With one-shot HSE06 on r²SCAN+rVV10 orbitals and geometries, we obtain for an isolated slab with 8 metal-atom layers built from bulk ferroelectric Pca21 HfO2 in the (011) orientation (polar along c, 1 × (2 N in place of 3 O) on each face of the 37 Å² cell) (remark: not checked against measurements; the bare film is only metastable) an ionization potential change ΔI compared with the bare slab (bulk valence band top to vacuum level, both faces averaged) of 0.49 eV.